Simulation summary

[the RPA on a second structure type (on r2SCAN's orbitals)] AcPtBi (P63/mmc), type: half-Heusler: RPA energy difference (half-Heusler minus reference structure) = 3 meV/atom, magnitude of the RPA total-energy difference relative to the half-Heusler phase = 3 meV/atom